First-principles data

Q: What does DFT-r2SCAN give for an O atom (bonded to 2 In and 2 Zn; 2.60 Å from the defect) at interstitial H (charge -1; as H on metal; nearest metals In at 2.0 Å, In at 2.1 Å, Zn at 2.4 Å, Zn at 2.6 Å and Zn at 2.7 Å) in amorphous In-Zn oxide (In:Zn = 1:3) (remark: not checked against measurements; a learned potential made the glass; usually not the lowest form at this charge; without the cell's charged background, about 0.2 eV higher per unit of positive charge; with the core hole its sign may differ)?
A: The initial-state O 1s core-level binding energy shift relative to the O average in the defect-free film is 0.38 eV and the initial-state ΔBE(O 1s) vs. the same atom without the defect is -0.07 eV.

Task: estimate the DFT-r2SCAN result for an O atom (bonded to 2 Ga and 1 Zn; 3.86 Å from the defect) at interstitial H (charge +1; as a hydroxyl; nearest metals Ga at 2.3 Å, Zn at 2.3 Å, Ga at 2.4 Å, Ga at 2.6 Å and Zn at 2.8 Å) in amorphous Ga-Zn oxide (Ga:Zn = 1:1) (remark: not checked against measurements; a learned potential made the glass; without the cell's charged background, about 0.2 eV higher per unit of positive charge; with the core hole its sign may differ).
Answer: initial-state O 1s core-level binding energy shift relative to the O average in the defect-free film -0.04 eV and initial-state ΔBE(O 1s) vs. the same atom without the defect 0.23 eV

Q: What does DFT-r2SCAN give for an O atom (bonded to 1 In and 2 Ga; 3.97 Å from the defect) at interstitial H (charge +1; as a hydroxyl; nearest metals Ga at 2.4 Å, Zn at 2.6 Å, In at 2.6 Å, Ga at 2.7 Å and Zn at 2.9 Å) in amorphous indium gallium zinc oxide with an atomic ratio of In:Ga:Zn = 1:3:2 (remark: not checked against measurements; a learned potential made the glass; without the cell's charged background, about 0.2 eV higher per unit of positive charge; with the core hole its sign may differ)?
A: The initial-state O 1s core-level binding energy shift relative to the O average in the defect-free film is 0.28 eV and the initial-state ΔBE(O 1s) vs. the same atom without the defect is 0.05 eV.

Q: What does DFT-r2SCAN give for an O atom (bonded to 1 In, 1 Ga and 1 Zn; 3.06 Å from the defect) at an O vacancy (charge +2; the missing O was bonded to 2 In and 1 Zn; nearest metals Zn at 2.8 Å, In at 2.9 Å, Zn at 3.2 Å, In at 3.3 Å and Ga at 3.6 Å) in low-density non-crystalline InGaZnO4 (mass density 5.53 g/cm³) (remark: not checked against measurements; a learned potential made the glass; without the cell's charged background, about 0.2 eV higher per unit of positive charge; with the core hole its sign may differ)?
A: The initial-state O 1s core-level binding energy shift relative to the O average in the defect-free film is 0.13 eV and the initial-state ΔBE(O 1s) vs. the same atom without the defect is 0.09 eV.

Task: estimate the DFT-r2SCAN result for an O atom (bonded to 2 In and 1 Ga; 3.08 Å from the defect) at an O vacancy holding one H (charge +1; as H on metal; the missing O was bonded to 4 In; nearest metals In at 2.0 Å, In at 2.4 Å, In at 2.5 Å, In at 2.6 Å and In at 3.2 Å) in amorphous In-Ga oxide (In:Ga = 3:1) (remark: not checked against measurements; a learned potential made the glass; without the cell's charged background, about 0.2 eV higher per unit of positive charge; with the core hole its sign may differ).
Answer: initial-state O 1s core-level binding energy shift relative to the O average in the defect-free film -0.39 eV and initial-state ΔBE(O 1s) vs. the same atom without the defect 0.07 eV

Q: What does DFT-r2SCAN give for an O atom (bonded to 4 In; 3.46 Å from the defect) at interstitial H (charge -1; as a hydroxyl; nearest metals Zn at 2.4 Å, Zn at 2.4 Å, In at 2.7 Å, In at 2.7 Å and Ga at 2.7 Å) in amorphous indium gallium zinc oxide with an atomic ratio of In:Ga:Zn = 5:1:3 (remark: not checked against measurements; a learned potential made the glass; it may ionize in a larger cell; metals trap two of the electrons, and in HSE06 such forms are almost never as stable as charge +1; without the cell's charged background, about 0.2 eV higher per unit of positive charge; with the core hole its sign may differ)?
A: The initial-state O 1s core-level binding energy shift relative to the O average in the defect-free film is 0.06 eV and the initial-state ΔBE(O 1s) vs. the same atom without the defect is 0.22 eV.

Task: estimate the DFT-r2SCAN result for an O atom (bonded to 1 In and 2 Ga; to 1 In and 3 Ga without the defect; 2.55 Å from the defect) at interstitial H (charge -1; as H on metal; nearest metals Zn at 1.6 Å, Ga at 1.8 Å, In at 3.1 Å, Ga at 3.2 Å and Ga at 3.2 Å) in amorphous In-Ga-Zn oxide (In:Ga:Zn = 1:2:1) (remark: not checked against measurements; a learned potential made the glass; usually not the lowest form at this charge; without the cell's charged background, about 0.2 eV higher per unit of positive charge; with the core hole its sign may differ).
Answer: initial-state O 1s core-level binding energy shift relative to the O average in the defect-free film -0.14 eV and initial-state ΔBE(O 1s) vs. the same atom without the defect -0.09 eV

Q: What does DFT-r2SCAN give for an O atom (bonded to 3 In and 1 Zn; 3.13 Å from the defect) at an O vacancy holding two H (charge 0; as two H on metals; the missing O was bonded to 4 In; nearest metals In at 2.1 Å, In at 2.2 Å, In at 2.2 Å, In at 2.3 Å and Zn at 3.5 Å) in a-InZnO (In:Zn = 1:1) (remark: not checked against measurements; a learned potential made the glass; with the core hole its sign may differ)?
A: The initial-state O 1s core-level binding energy shift relative to the O average in the defect-free film is -0.21 eV and the initial-state ΔBE(O 1s) vs. the same atom without the defect is 0.00 eV.

Task: estimate the DFT-r2SCAN result for an O atom (bonded to 4 In; 2.98 Å from the defect) at interstitial H (charge -1; as H on metal; nearest metals In at 1.9 Å, In at 2.0 Å, In at 2.4 Å, Ga at 2.7 Å and Ga at 3.2 Å) in amorphous In-Ga oxide (In:Ga = 2:1) (remark: not checked against measurements; a learned potential made the glass; usually not the lowest form at this charge; without the cell's charged background, about 0.2 eV higher per unit of positive charge; with the core hole its sign may differ).
Answer: initial-state O 1s core-level binding energy shift relative to the O average in the defect-free film -0.43 eV and initial-state ΔBE(O 1s) vs. the same atom without the defect -0.25 eV

Task: estimate the DFT-r2SCAN result for an O atom (bonded to 2 In and 2 Zn; 2.83 Å from the defect) at an O vacancy holding two H (charge 0; as two H on metals; the missing O was bonded to 2 In and 2 Zn; nearest metals In at 2.1 Å, Zn at 2.2 Å, Zn at 2.3 Å, In at 2.3 Å and Zn at 3.3 Å) in amorphous In-Zn oxide (In:Zn = 2:1) (remark: not checked against measurements; a learned potential made the glass; with the core hole its sign may differ).
Answer: initial-state O 1s core-level binding energy shift relative to the O average in the defect-free film 0.32 eV and initial-state ΔBE(O 1s) vs. the same atom without the defect 0.06 eV

Q: What does DFT-r2SCAN give for an O atom (bonded to 1 In and 3 Zn; 3.08 Å from the defect) at interstitial H (charge -1; as H on metal; nearest metals Zn at 1.6 Å, In at 2.0 Å, Zn at 2.3 Å, Zn at 2.8 Å and In at 3.3 Å) in a-InZnO (In:Zn = 1:2) (remark: not checked against measurements; a learned potential made the glass; usually not the lowest form at this charge; without the cell's charged background, about 0.2 eV higher per unit of positive charge; with the core hole its sign may differ)?
A: The initial-state O 1s core-level binding energy shift relative to the O average in the defect-free film is -0.19 eV and the initial-state ΔBE(O 1s) vs. the same atom without the defect is 0.10 eV.

Task: estimate the DFT-r2SCAN result for an O atom (bonded to 4 Zn; 2.94 Å from the defect) at an O vacancy holding one H (charge +1; as H on metal; the missing O was bonded to 4 Zn; nearest metals Zn at 1.7 Å, Zn at 2.1 Å, Zn at 2.7 Å, Zn at 2.7 Å and Ga at 3.2 Å) in a-GaZnO (Ga:Zn = 1:5) (remark: not checked against measurements; a learned potential made the glass; without the cell's charged background, about 0.2 eV higher per unit of positive charge; with the core hole its sign may differ).
Answer: initial-state O 1s core-level binding energy shift relative to the O average in the defect-free film 0.08 eV and initial-state ΔBE(O 1s) vs. the same atom without the defect 0.01 eV

Task: estimate the DFT-r2SCAN result for an O atom (neighbours Ga at 1.88 Å (which has 3 O), Ga at 1.93 Å (5 O), Ga at 1.98 Å (5 O), Ga at 2.27 Å (5 O); 2.89 Å from the defect) at interstitial H (charge -1; as H on metal; nearest metals Ga at 1.5 Å, Ga at 2.9 Å, Ga at 2.9 Å, Ga at 3.0 Å and Ga at 3.0 Å) in a-Ga2O3 (remark: not checked against measurements; a learned potential made the glass; usually not the lowest form at this charge; includes a lasting rearrangement of the glass; without the cell's charged background, about 0.2 eV higher per unit of positive charge; with the core hole its sign may differ).
Answer: initial-state O 1s core-level binding energy shift relative to the O average in the defect-free film 0.66 eV and initial-state ΔBE(O 1s) vs. the same atom without the defect 0.67 eV

Q: What does DFT-r2SCAN give for an O atom (bonded to 1 In, 1 Ga and 1 Zn; 3.83 Å from the defect) at an O vacancy holding one H (charge -1; as H on metal; the missing O was bonded to 2 In, 1 Ga and 1 Zn; nearest metals In at 1.5 Å, In at 1.8 Å, In at 2.6 Å, In at 2.8 Å and Ga at 3.4 Å) in amorphous indium gallium zinc oxide with an atomic ratio of In:Ga:Zn = 2:3:1 (remark: not checked against measurements; a learned potential made the glass; metals trap two of the electrons, and in HSE06 such forms are almost never as stable as charge +1; without the cell's charged background, about 0.2 eV higher per unit of positive charge; with the core hole its sign may differ)?
A: The initial-state O 1s core-level binding energy shift relative to the O average in the defect-free film is -0.03 eV and the initial-state ΔBE(O 1s) vs. the same atom without the defect is -0.20 eV.

Task: estimate the DFT-r2SCAN result for an O atom (bonded to 4 In; 2.39 Å from the defect) at an O vacancy holding two H (charge 0; as two H on metals; the missing O was bonded to 1 In, 1 Ga and 1 Zn; nearest metals Zn at 1.5 Å, Ga at 2.0 Å, In at 2.2 Å, Ga at 2.8 Å and Zn at 3.7 Å) in amorphous indium gallium zinc oxide with an atomic ratio of In:Ga:Zn = 2:1:1 (remark: not checked against measurements; a learned potential made the glass; with the core hole its sign may differ).
Answer: initial-state O 1s core-level binding energy shift relative to the O average in the defect-free film -0.48 eV and initial-state ΔBE(O 1s) vs. the same atom without the defect -0.08 eV

Task: estimate the DFT-r2SCAN result for an O atom (neighbours Ga at 1.81 Å (which has 4 O), Zn at 2.00 Å (5 O), In at 2.15 Å (6 O), In at 2.51 Å (6 O)) in amorphous In-Ga-Zn oxide (In:Ga:Zn = 2:2:1) (defect-free, quenched sample 8) (remark: not checked against measurements; a learned potential made the glass).
Answer: initial-state O 1s core-level binding energy shift relative to the O average in the defect-free film -0.13 eV

Task: estimate the DFT-r2SCAN result for an O atom (bonded to 3 Ga and 1 Zn; 3.27 Å from the defect) at interstitial H (charge -1; as H on metal; nearest metals Ga at 1.6 Å, Zn at 2.5 Å, Ga at 2.7 Å, In at 2.9 Å and In at 3.3 Å) in amorphous indium gallium zinc oxide with an atomic ratio of In:Ga:Zn = 1:4:1 (remark: not checked against measurements; a learned potential made the glass; usually not the lowest form at this charge; without the cell's charged background, about 0.2 eV higher per unit of positive charge; with the core hole its sign may differ).
Answer: initial-state O 1s core-level binding energy shift relative to the O average in the defect-free film 0.00 eV and initial-state ΔBE(O 1s) vs. the same atom without the defect -0.25 eV

Q: What does DFT-r2SCAN give for an O atom (bonded to 4 In; 3.77 Å from the defect) at an O vacancy holding two H (charge +2; as one H on metal and a hydroxyl; the missing O was bonded to 4 In; nearest metals In at 1.9 Å, In at 2.2 Å, In at 2.3 Å, In at 2.5 Å and In at 3.7 Å) in a-In2O3 (remark: not checked against measurements; a learned potential made the glass; without the cell's charged background, about 0.2 eV higher per unit of positive charge; with the core hole its sign may differ)?
A: The initial-state O 1s core-level binding energy shift relative to the O average in the defect-free film is 0.20 eV and the initial-state ΔBE(O 1s) vs. the same atom without the defect is 0.05 eV.

Q: What does DFT-r2SCAN give for an O atom (bonded to 1 In, 1 Ga and 1 Zn; 3.30 Å from the defect) at an O vacancy holding one H (charge -1; as H on metal; the missing O was bonded to 1 In, 1 Ga and 2 Zn; nearest metals Zn at 2.1 Å, In at 2.3 Å, Zn at 2.3 Å, Ga at 2.5 Å and Ga at 3.4 Å) in amorphous indium gallium zinc oxide with an atomic ratio of In:Ga:Zn = 1:1:2 (remark: not checked against measurements; a learned potential made the glass; metals trap two of the electrons, and in HSE06 such forms are almost never as stable as charge +1; includes a lasting rearrangement of the glass; without the cell's charged background, about 0.2 eV higher per unit of positive charge; with the core hole its sign may differ)?
A: The initial-state O 1s core-level binding energy shift relative to the O average in the defect-free film is -0.19 eV and the initial-state ΔBE(O 1s) vs. the same atom without the defect is 0.07 eV.

Task: estimate the DFT-r2SCAN result for an O atom (neighbours Ga at 1.87 Å (which has 4 O), Zn at 2.19 Å (4 O), In at 2.31 Å (5 O), In at 2.35 Å (5 O); 2.79 Å from the defect) at an O vacancy (charge +2; the missing O was bonded to 3 In and 1 Zn; nearest metals In at 2.4 Å, In at 2.4 Å, In at 2.4 Å, Zn at 2.9 Å and In at 3.2 Å) in amorphous In-Ga-Zn oxide (In:Ga:Zn = 3:1:2) (remark: not checked against measurements; a learned potential made the glass; without the cell's charged background, about 0.2 eV higher per unit of positive charge; with the core hole its sign may differ).
Answer: initial-state O 1s core-level binding energy shift relative to the O average in the defect-free film 0.48 eV and initial-state ΔBE(O 1s) vs. the same atom without the defect 0.82 eV

Q: What does DFT-r2SCAN give for an O atom (bonded to 1 In and 3 Zn; 3.58 Å from the defect) at interstitial H (charge -1; as a hydroxyl; nearest metals Zn at 2.3 Å, Zn at 2.3 Å, Zn at 2.5 Å, In at 2.6 Å and Ga at 2.7 Å) in amorphous indium gallium zinc oxide with an atomic ratio of In:Ga:Zn = 5:1:6 (remark: not checked against measurements; a learned potential made the glass; it may ionize in a larger cell; metals trap two of the electrons, and in HSE06 such forms are almost never as stable as charge +1; includes a lasting rearrangement of the glass; without the cell's charged background, about 0.2 eV higher per unit of positive charge; with the core hole its sign may differ)?
A: The initial-state O 1s core-level binding energy shift relative to the O average in the defect-free film is -0.46 eV and the initial-state ΔBE(O 1s) vs. the same atom without the defect is -0.43 eV.

Q: What does DFT-r2SCAN give for an O atom (bonded to 3 In and 1 Zn; 3.50 Å from the defect) at interstitial H (charge -1; as H on metal; nearest metals In at 1.8 Å, In at 2.6 Å, In at 2.7 Å, In at 3.0 Å and In at 3.1 Å) in amorphous In-Zn oxide (In:Zn = 5:1) (remark: not checked against measurements; a learned potential made the glass; usually not the lowest form at this charge; without the cell's charged background, about 0.2 eV higher per unit of positive charge; with the core hole its sign may differ)?
A: The initial-state O 1s core-level binding energy shift relative to the O average in the defect-free film is -0.11 eV and the initial-state ΔBE(O 1s) vs. the same atom without the defect is -0.01 eV.

Task: estimate the DFT-r2SCAN result for an O atom (neighbours Zn at 2.02 Å (which has 5 O), Zn at 2.04 Å (4 O), In at 2.11 Å (4 O), Zn at 2.19 Å (6 O); 2.56 Å from the defect) at interstitial H (charge -1; as H on metal; nearest metals Zn at 1.7 Å, In at 1.8 Å, Zn at 2.6 Å, Ga at 3.2 Å and Zn at 3.2 Å) in amorphous indium gallium zinc oxide with an atomic ratio of In:Ga:Zn = 1:1:4 (remark: not checked against measurements; a learned potential made the glass; usually not the lowest form at this charge; without the cell's charged background, about 0.2 eV higher per unit of positive charge; with the core hole its sign may differ).
Answer: initial-state O 1s core-level binding energy shift relative to the O average in the defect-free film -0.74 eV and initial-state ΔBE(O 1s) vs. the same atom without the defect -0.54 eV

Q: What does DFT-r2SCAN give for an O atom (bonded to 3 Zn; to 4 Zn without the defect; 3.41 Å from the defect) at an O vacancy (charge +2; the missing O was bonded to 1 Ga and 3 Zn; nearest metals Ga at 2.1 Å, Zn at 2.2 Å, Zn at 2.4 Å, Zn at 3.1 Å and Zn at 3.1 Å) in a-GaZnO (Ga:Zn = 1:2) (remark: not checked against measurements; a learned potential made the glass; without the cell's charged background, about 0.2 eV higher per unit of positive charge; with the core hole its sign may differ)?
A: The initial-state O 1s core-level binding energy shift relative to the O average in the defect-free film is -0.49 eV and the initial-state ΔBE(O 1s) vs. the same atom without the defect is -0.14 eV.

Task: estimate the DFT-r2SCAN result for an O atom (bonded to 2 In and 2 Ga; 3.21 Å from the defect) at an O vacancy (charge 0; the missing O was bonded to 3 In and 1 Ga; nearest metals Ga at 1.8 Å, In at 1.8 Å, In at 2.2 Å, In at 2.5 Å and Ga at 3.3 Å) in a-InGaO (In:Ga = 1:1) (remark: not checked against measurements; a learned potential made the glass; with the core hole its sign may differ).
Answer: initial-state O 1s core-level binding energy shift relative to the O average in the defect-free film 0.67 eV and initial-state ΔBE(O 1s) vs. the same atom without the defect 0.04 eV

Task: estimate the DFT-r2SCAN result for an O atom (bonded to 1 In, 1 Ga and 1 Zn; 3.37 Å from the defect) at an O vacancy (charge 0; the missing O was bonded to 3 In and 1 Ga; nearest metals Ga at 1.6 Å, In at 1.9 Å, In at 2.4 Å, In at 2.4 Å and Ga at 3.5 Å) in amorphous In-Ga-Zn oxide (In:Ga:Zn = 2:1:2) (remark: not checked against measurements; a learned potential made the glass; with the core hole its sign may differ).
Answer: initial-state O 1s core-level binding energy shift relative to the O average in the defect-free film -0.35 eV and initial-state ΔBE(O 1s) vs. the same atom without the defect 0.17 eV

Q: What does DFT-r2SCAN give for an O atom (bonded to 2 Ga and 1 Zn; 3.62 Å from the defect) at interstitial H (charge -1; as a hydroxyl; nearest metals Zn at 2.4 Å, Ga at 2.4 Å, Ga at 2.9 Å, Ga at 3.1 Å and Ga at 3.6 Å) in a-GaZnO (Ga:Zn = 5:1) (remark: not checked against measurements; a learned potential made the glass; metals trap two of the electrons, and in HSE06 such forms are almost never as stable as charge +1; includes a lasting rearrangement of the glass; without the cell's charged background, about 0.2 eV higher per unit of positive charge; with the core hole its sign may differ)?
A: The initial-state O 1s core-level binding energy shift relative to the O average in the defect-free film is -0.09 eV and the initial-state ΔBE(O 1s) vs. the same atom without the defect is -0.16 eV.

Q: What does DFT-r2SCAN give for an O atom (bonded to 2 In and 1 Ga; 3.27 Å from the defect) at interstitial H (charge -1; as a hydroxyl; nearest metals Zn at 2.4 Å, Zn at 2.6 Å, Ga at 2.7 Å, In at 2.8 Å and In at 2.8 Å) in amorphous indium gallium zinc oxide with an atomic ratio of In:Ga:Zn = 4:2:3 (remark: not checked against measurements; a learned potential made the glass; metals trap two of the electrons, and in HSE06 such forms are almost never as stable as charge +1; without the cell's charged background, about 0.2 eV higher per unit of positive charge; with the core hole its sign may differ)?
A: The initial-state O 1s core-level binding energy shift relative to the O average in the defect-free film is -0.33 eV and the initial-state ΔBE(O 1s) vs. the same atom without the defect is 0.02 eV.

Q: What does DFT-r2SCAN give for an O atom (bonded to 3 Ga; 2.98 Å from the defect) at an O vacancy (charge +2; the missing O was bonded to 3 Ga; nearest metals Ga at 1.7 Å, Ga at 2.1 Å, Ga at 2.2 Å, Ga at 2.4 Å and Ga at 3.2 Å) in a-InGaO (In:Ga = 1:5) (remark: not checked against measurements; a learned potential made the glass; without the cell's charged background, about 0.2 eV higher per unit of positive charge; with the core hole its sign may differ)?
A: The initial-state O 1s core-level binding energy shift relative to the O average in the defect-free film is 0.70 eV and the initial-state ΔBE(O 1s) vs. the same atom without the defect is 0.51 eV.

Q: What does DFT-r2SCAN give for an O atom (bonded to 1 Ga and 2 Zn; 3.43 Å from the defect) at an O vacancy (charge +2; the missing O was bonded to 3 Ga; nearest metals Ga at 2.0 Å, Ga at 2.2 Å, Ga at 2.4 Å, Zn at 3.1 Å and Ga at 3.1 Å) in amorphous Ga-Zn oxide (Ga:Zn = 2:1) (remark: not checked against measurements; a learned potential made the glass; without the cell's charged background, about 0.2 eV higher per unit of positive charge; with the core hole its sign may differ)?
A: The initial-state O 1s core-level binding energy shift relative to the O average in the defect-free film is -0.39 eV and the initial-state ΔBE(O 1s) vs. the same atom without the defect is 0.23 eV.

Q: What does DFT-r2SCAN give for an O atom (bonded to 4 In; 3.56 Å from the defect) at interstitial H (charge -1; as H on metal; nearest metals In at 1.9 Å, In at 2.3 Å, In at 2.9 Å, Ga at 3.1 Å and Ga at 3.4 Å) in amorphous indium gallium zinc oxide with an atomic ratio of In:Ga:Zn = 10:1:1 (remark: not checked against measurements; a learned potential made the glass; usually not the lowest form at this charge; without the cell's charged background, about 0.2 eV higher per unit of positive charge; with the core hole its sign may differ)?
A: The initial-state O 1s core-level binding energy shift relative to the O average in the defect-free film is 0.08 eV and the initial-state ΔBE(O 1s) vs. the same atom without the defect is 0.04 eV.